[r²SCAN] rutile GeO2 [P42/mnm], C on O's site, charge -1, 1 unpaired electron: C off-site displacement Δr = 0.03 Å